* Zr2I5F (Amm2): r2SCAN+D3(BJ) mean atomic volume 37.7 Å³ per atom
* intermetallic MoNi7 (Fm-3m): PBEsol+DMFT largest local d moment surviving at long times in the paramagnet 0.416 μ_B, max. instantaneous d moment 1.795 μ_B, ratio of the quasiparticle effective mass to the band mass 1.804
* Li2InBS4 (Aem2): PET-MAD-S 1.6 (machine-learned potential) mean atomic volume 19.0 Å³ per atom
* intermetallic TaTi5Fe2 (P-4m2): PBEsol mean atomic volume 14.5 Å³ per atom
* Na2NbBr4I2 (I4/mmm): PBEsol+DMFT computed band gap E_g 0.00 eV
* intermetallic WCoRu3 (Cm), uniaxial [001] strain of +1%, laterally clamped: vdW-DF DOS within ~0.2 eV of E_F 1.024 states/eV per atom
* intermetallic Ba8Cd3Cu3Zn2 (P1): LDA DOS within ~0.4 eV of E_F 0.793 states/eV per atom
* Zn3SSeTe (Imm2), under uniaxial strain of -3% in the [010] direction: Stillinger-Weber (force field) mean atomic volume 23.6 Å³ per atom
* O (P4_2/mnm), at 4.5 gigapascals: PBEsol+D3 net magnetic moment μ 1.00 μB/atom
* intermetallic ScPt2Ga7 (I4/mmm), (110) plane strained biaxially by +2.4%, remaining dimensions unchanged: PBEsol DOS within ~0.2 eV of E_F 0.289 states/eV per atom, mean biaxial stress (tension positive) 5.268 GPa
* lithium tantalum oxide (Li7TaO6) (R3): PET-MAD-S 1.6+D3(BJ) (machine-learned potential) mean atomic volume 9.0 Å³ per atom
* GeSi6C (Amm2), uniaxial [001] strain of +1.5%, laterally clamped: r2SCAN DOS within ~0.2 eV of E_F 0.059 states/eV per atom, E_strained − E_unstrained 2.179 meV per atom, axial stress under uniaxial loading (tensile positive) 2.659 GPa